| Crystal | Case | Method | Remark | Result |
|---|---|---|---|---|
| adsorbate-free Mo(110) | one impact of a neutral 25 eV He atom, arriving at 90° to the surface plane, directed at a point 0.1 Å from the highest molybdenum atom, line of approach 0.10 Å from top Mo and 1.47 Å from Mo 2.1 Å down from the top, target at 0 K, depths beneath the host's outermost atom, negative toward the vacuum | r²SCAN molecular dynamics | one trajectory, not a mean | projectile depth at 11.8 fs -1.74 Å; projectile depth at 13.8 fs -2.38 Å; projectile depth at 15.9 fs -3.01 Å |
| bare (0001) surface of β-Si₃N₄ in a reconstructed form | one impact of a neutral 25 eV Cl atom, normal incidence, aim offset 0.1 Å from the highest Si atom, miss distances 0.10 Å from Si 0.6 Å under the top and 1.66 Å from N at the top, slab 0 K, depth below the host's highest atom, negative above | r²SCAN molecular dynamics | one trajectory, not a mean | projectile depth at 63.7 fs -1.07 Å; projectile depth at 96.8 fs -1.28 Å; projectile depth at 173 fs -1.38 Å; projectile depth at 200.7 fs -1.59 Å; projectile depth at 225.7 fs -1.69 Å; projectile depth at 295.9 fs -1.78 Å |
| initially bare Si(100), with buckled dimers (p(2×2)), after adding 13.5 F per nm² | one impact of a neutral 25 eV Kr atom, incident along the normal, on a line that passes 0.72 Å from F 1.0 Å above the top and 1.81 Å from Si 0.2 Å below the top, slab at 0 K, depths below the host's highest atom, negative above it | r²SCAN molecular dynamics | one trajectory, not a mean | projectile depth at 55.9 fs -1.11 Å; projectile depth at 76.8 fs -0.54 Å; projectile depth at 235.9 fs 0.72 Å; projectile depth at 337 fs -0.27 Å; projectile depth at 421 fs -1.57 Å; projectile depth at 541 fs -3.65 Å |
| fluorinated monoclinic HfO2(-111), with 18.3 F per nm², after 4.6 exchanges per nm² of O for 2 F | one impact of a neutral 50 eV Ar atom, incident along the normal, aimed at a point 0.1 Å from the highest Hf atom, on a line that passes 1.35 Å from F 1.2 Å above the top and 1.67 Å from F 1.0 Å above the top, slab at 0 K, depths below the host's highest atom, negative above it | r²SCAN molecular dynamics | one trajectory, not a mean | projectile depth at 0.8 fs -4.41 Å; projectile depth at 5 fs -3.76 Å; projectile depth at 9.2 fs -3.11 Å; projectile depth at 13.5 fs -2.47 Å; projectile depth at 18.1 fs -1.83 Å; projectile depth at 23.7 fs -1.37 Å |